First-principles data

Q: What does hybrid DFT (HSE06) give for the Cl_{O}–N_{O} center in monoclinic Ga₂O₃ (charge +1, spin 1/2, on the O site with 3 Ga at a mean 1.91 Å and the O site with 3 Ga at a mean 1.87 Å, about C1 symmetry, nucleus: Cl with 3 Ga at 2.28 to 2.41 Å, part of the defect, 3.15 Å from the atom with the most spin)?
A: The C_Q(³⁵Cl) is -14.7 MHz, the EFG asymmetry parameter η is 0.84, the Voronoi spin population of the atom is 0.005 electrons and the integrated p spin density inside the atomic PAW sphere is 0.004 electrons.

Task: estimate the hybrid DFT (HSE06) result for C on Si's site next to Cl on C's site in 4H-SiC (space group P63mc) (4H polytype, charge 0, spin 1/2, on the hexagonal site of C and the quasi-cubic site of Si, about Cs symmetry, nucleus: Cl with 3 Si at 2.18 to 2.51 Å, part of the defect, 2.51 Å from the atom with the most spin).
Answer: C_Q(³⁵Cl) 26.2 MHz, EFG asymmetry parameter η 0.68, Voronoi spin population of the atom 0.019 electrons, atomic s spin population ρ_s (PAW sphere) 0.004 electrons, integrated p spin density inside the atomic PAW sphere 0.010 electrons and d contribution to the site's PAW-sphere spin magnetisation 0.002 electrons

Task: estimate the DD-PBE0 on HSE06 geometries result for a Cl_{Si} center in diamond cubic Si (charge 0, spin 1/2, about C1 symmetry, nucleus: Cl with 1 Si at 2.15 Å, part of the defect, 3.02 Å from the atom with the most spin) (remark: may be spin-contaminated).
Answer: C_Q(³⁵Cl) -29.0 MHz and Voronoi spin population of the atom 0.053 electrons